| compound | symmetry | case | theory | DOS within ~0.2 eV of E_F [states/eV per atom] |
|---|---|---|---|---|
| elemental phosphorus | #10 | uniaxial strain ∥ [010]: +1% | LDA (VWN) | 0.042 |
| CuPtAl2 | Cmmm | - | vdW-DF-cx | 0.251 |